| Formula | Symmetry | System | Theory | Result |
|---|---|---|---|---|
| RuW | Imma | - | RPA@r2SCAN | enthalpy of formation 0.26 eV atom⁻¹ |
| weberite-type CrF7Na2Ni | - | -1.5% (001) biaxial strain, out-of-plane dimension fixed | DFT (r2SCAN) | net magnetic moment μ 0.45 μB per atom |